## tetragonal Al2Pd5Y in I4/mmm, crystal structure from r2SCAN
DFT (PBEsol) results
Sharvin conductance per unit area through the (001) plane: 0.242 ×10¹⁵ S/m²
Sharvin conductance per unit area through the (100) plane: 0.370 ×10¹⁵ S/m²
Sharvin conductance per unit area through the (110) plane: 0.416 ×10¹⁵ S/m²
Sharvin conductance per unit area through the (101) plane: 0.370 ×10¹⁵ S/m²
Sharvin conductance per unit area through the (111) plane: 0.409 ×10¹⁵ S/m²

## stack of Al2O3 on As-terminated In0.5Ga0.5As(001), interface 2, the lower As-terminated (001) face of In0.5Ga0.5As against Al2O3
HISS results
remark: one small model of the interface; the alloy is an ordered stand-in; the same calculation in HSE06 missed its lab check
valence band discontinuity, Ev(In0.5Ga0.5As) − Ev(amorphous Al2O3): 4.18 eV
height of the amorphous Al2O3 conduction band edge above that of In0.5Ga0.5As: 1.49 eV

## MoO2Cl2⁺ → MoOCl2⁺ + O (gas phase)
ωB97M-V//ωB97X-D3(BJ) results
remark: not checked against measurements
energy change on dissociation at 0 K: 3.42 eV

## bare a-Al2O3, methoxo(methyl)bis(methylcyclopentadienyl)hafnium adsorbed, cell footprint 1.11 nm²
transition-state theory on r²SCAN+rVV10 results
remark: one patch of a glass that a learned potential made; the adsorbed molecule has a nearly broken bond
Ea(molecular desorption, 250 °C) in the Arrhenius rate law: 2.68 eV
log10 of the attempt frequency for molecular desorption in s⁻¹ at 250 °C: 20.8
lg(k_des/s⁻¹), molecular desorption, T = 150 °C: -11.1
lg(k_des/s⁻¹), molecular desorption, T = 250 °C: -5.0
lg(k_des/s⁻¹), molecular desorption, T = 350 °C: -0.8
lg(k_des/s⁻¹), molecular desorption, T = 450 °C: 2.1